First-principles data

rhombohedral NpB₂C [R3̄m, No. 166], neutral C antisite on the B site, 24 atoms per supercell, pure elements as reference by PBEsol => ΔE_f 0.85 eV
triclinic Ag₃SbF₁₂ [P1̄, No. 2], neutral Ag vacancy (2-fold site), 32 atoms per supercell, pure elements as reference by PBEsol => ΔE_f 2.90 eV
La2Cu6P3 [P31m], neutral La interstitial, 33-atom cell, from the pure elements by HSE06 (remark: doubtful: it includes the strain energy of another functional's geometry) => ΔE_f 4.03 eV
ScRh4Ga3 [R-3m], neutral Sc-on-Rh antisite (14-fold site), 32-atom cell, from the pure elements by r²SCAN+SOC (remark: doubtful: it includes the strain energy of another functional's geometry) => ΔE_f 0.95 eV
Ta2NbB6 [P-31m], neutral B vacancy, 27-atom cell, from the pure elements by LDA (remark: doubtful: it includes the strain energy of another functional's geometry) => ΔE_f 0.36 eV
triclinic ordered PbS₀.₅Se₀.₃₇₅Te₀.₁₂₅ [P1̄, No. 2], neutral Se vacancy (site 2 of 2), 32 atoms per supercell, pure elements as reference by BEEF-vdW (remark: doubtful: it includes the strain energy of another functional's geometry) => ΔE_f 2.17 eV
trigonal ordered In₂.₅Al₀.₅NAs₂ [P3m1, No. 156], neutral In vacancy (site 4 of 5), 36 atoms per supercell, pure elements as reference by r²SCAN+rVV10 (remark: doubtful: it includes the strain energy of another functional's geometry) => ΔE_f 2.28 eV
Ba3SrMg4 [P4/mmm], neutral Mg vacancy (14-fold site), 32-atom cell, from the pure elements by MACE-MPA-0 (machine-learned potential) => ΔE_f 0.51 eV